## tetragonal LaOF(001) on hexagonal Ti(10-10)
r2SCAN+rVV10 results
remark: an idealized interface; this method failed its lab check
inverse interface capacitance with frozen ions: -2.9 m²/F
added equivalent oxide thickness with frozen ions: -1.0 Å

## interstitially incorporated Cl at the TiSi2(010)/Si(001) interface, TiSi2 in the C54 phase, 1.35×10¹⁴/cm²
DFT-HSE06 results
remark: another sort of site lies lower; this method puts another site lower; a lone dopant may differ; an idealized interface; the same calculation in r2SCAN failed its lab check
electron barrier: 0.31 eV
hole barrier: 0.84 eV

## cubic SiGe(110)/cubic SrTiO3(110) heterojunction
r2SCAN+rVV10 with HSE06 band edges results
valence offset (film less substrate): 3.26 eV
conduction offset (film less substrate): 0.94 eV

## Au3In–SiGe(110) interface
DFT-r2SCAN results
interface energy: 0.39 J/m²

## YSb on Ge(001)
r2SCAN with HSE06 band edges results
remark: this method failed its lab check
electron barrier: 0.28 eV
hole barrier: 0.37 eV

## cubic TiC(100) on cubic Lu2Ti2O7(100)
r2SCAN+rVV10 results
shortest distance across: 1.36 Å
interface dipole: 1.17 eV

## IrSi–Si(001) interface, with segregated Ti
r2SCAN with HSE06 band edges results
remark: this method failed its lab check
electron barrier: 0.60 eV
hole barrier: 0.52 eV

## Ca on Si(111)
DFT-r2SCAN results
interface energy: -1.73 J/m²

## R-3 Pd20Te7(01-12) on Fd-3m MgAl2O4(110)
r2SCAN+rVV10 with HSE06 band edges results
remark: this method failed a lab check: a barrier's change between two metals on one substrate
electron barrier: 3.71 eV
hole barrier: 3.56 eV

## trigonal Ho2O2Se(0001)/cubic AlAs(110) heterojunction
r2SCAN+rVV10 with HSE06 band edges results
remark: 4f levels left out
valence offset (film less substrate): -0.68 eV
conduction offset (film less substrate): 0.30 eV

## crystalline Ta3NbC4–amorphous HfO2 interface, with 4.5 O/nm² at the interface
DFT-r2SCAN results
remark: a learned potential made the glass; this method failed its lab check
effective work function: 3.861 eV

## cubic Fe4N(111) on rhombohedral Al2O3(01-12)
r2SCAN+rVV10 results
remark: this method failed a lab check: work of separation
work of separation: 1.71 J/m²